First-principles data

- Li2GeO3 (100) (Cmc2_1, No. 36): HSE06, as a correction to r2SCAN+rVV10 IP (HSE06) 7.36 eV, depth of the HSE06 conduction band edge below the vacuum level at the most stable surface 1.67 eV
- InSiTe3 (0001) (R-3, No. 148): HSE06, as a correction to r2SCAN+rVV10 IP (HSE06) 5.71 eV, HSE06 electron affinity 4.38 eV
- cristobalite-type BAsO4 (I-4), (100) surface: HSE06, as a correction to r2SCAN+rVV10 IP (HSE06) 11.29 eV, HSE06 electron affinity 4.45 eV
- Hg2TeI3 (10-2) (P2_1/c, No. 14): HSE06, as a correction to r2SCAN+rVV10 IP (HSE06) 6.79 eV, HSE06 electron affinity 4.24 eV
- KGaSb4 (Pnma), (001) surface: HSE06, as a correction to r2SCAN+rVV10 (remark: from the mean of two faces 1.3 eV apart) IP (HSE06) 3.98 eV, depth of the HSE06 conduction band edge below the vacuum level at the most stable surface 3.22 eV
- SmGaTe2 (101) (P2_1/m, No. 11): HSE06, as a correction to r2SCAN+rVV10 (remark: about 0.4 eV less on a face of like energy; 4f levels left out) IP (HSE06) 4.76 eV, depth of the HSE06 conduction band edge below the vacuum level at the most stable surface 3.61 eV
- Ti7Sn3O20 (100) (Cmmm, No. 65): HSE06, as a correction to r2SCAN IP (HSE06) 8.26 eV, HSE06 electron affinity 4.96 eV
- Cu2ZnSiTe2S2 (102) (P1, No. 1): HSE06, as a correction to r2SCAN+rVV10 IP (HSE06) 5.73 eV, HSE06 electron affinity 3.48 eV
- ZrNbO4F (P2221), (100) surface: HSE06, as a correction to r2SCAN+rVV10 IP (HSE06) 9.19 eV, HSE06 electron affinity 4.50 eV
- Ag2HgSiSe4 (001) (I-42m, No. 121): HSE06, as a correction to r2SCAN+rVV10 IP (HSE06) 5.36 eV, depth of the HSE06 conduction band edge below the vacuum level at the most stable surface 4.33 eV
- HgGa4As4Se (11-20) (R3m, No. 160): HSE06, as a correction to r2SCAN+rVV10 IP (HSE06) 5.32 eV, depth of the HSE06 conduction band edge below the vacuum level at the most stable surface 4.18 eV
- zinc-blende MgSe (F-43m), (110) surface: HSE06, as a correction to r2SCAN+rVV10 IP (HSE06) 6.89 eV, depth of the HSE06 conduction band edge below the vacuum level at the most stable surface 3.22 eV
- Li2NiOF2 (001) (I4/mmm, No. 139): HSE06, as a correction to r2SCAN+rVV10 IP (HSE06) 5.24 eV, depth of the HSE06 conduction band edge below the vacuum level at the most stable surface 0.57 eV
- Cu2BeSnTe4 (010) (Pc, No. 7): HSE06, as a correction to r2SCAN+rVV10 IP (HSE06) 5.07 eV, depth of the HSE06 conduction band edge below the vacuum level at the most stable surface 4.35 eV
- Sc2Br3 (C2/m), (001) surface: HSE06, as a correction to r2SCAN+rVV10 (remark: about 0.7 eV less on a face of like energy) IP (HSE06) 4.83 eV, HSE06 electron affinity 3.74 eV
- CdInSbTe (Pmn21), (010) surface, against: water: HSE06, as a correction to r2SCAN+rVV10 IP (HSE06) 5.01 eV, HSE06 electron affinity 3.97 eV